dissociation of adsorbed cyclo[CH(SiH3)CHCHCHCH] into adsorbed Cp and SiH3 on the Si-terminated C49-TiSi2(021) surface (lattice parameters a < c < b) / harmonic transition-state theory on RPBE//rev-vdW-DF2 (remark: the barrier may be too low, as DFT didn't follow the whole path) / log10 k_f(200 °C) in s⁻¹ 3.3 / log10 k_f(300 °C) in s⁻¹ 5.2 / log10 k_f(400 °C) in s⁻¹ 6.5 / log10 of the reverse rate coefficient in s⁻¹ per surface site at 300 °C, for unit coverages of the reacting species 1.1 / log10 of the reaction probability per incident gas molecule at 300 °C -14.4